First-principles data

Rh(111)-supported Ta6 cluster, most stable flat-lying geometry / PBEsol / shortest Ta-Ta distance within the cluster 2.68 Å / shortest distance to a surface Rh atom 2.35 Å / net Bader charge on the cluster 3.65 e / net Hirshfeld spin moment on the cluster 1.2 μB / adhesion energy against the free cluster frozen in this shape (positive if bound) 27.24 eV
4-atom tantalum cluster supported on β-Si$_{3}$N$_{4}$(10-10) bearing 4.5 NH$_{2}$ and 4.5 NH per square nanometre, most stable flat-lying geometry / r²SCAN+rVV10 (remark: may include a change of the surface itself; the flat form isn't level) / shortest Ta-Ta distance within the cluster 2.43 Å / shortest distance to a surface H atom 2.16 Å / net Bader charge on the cluster 0.40 e / net Hirshfeld spin moment on the cluster 0.1 μB / adhesion energy against the free cluster frozen in this shape (positive if bound) 3.91 eV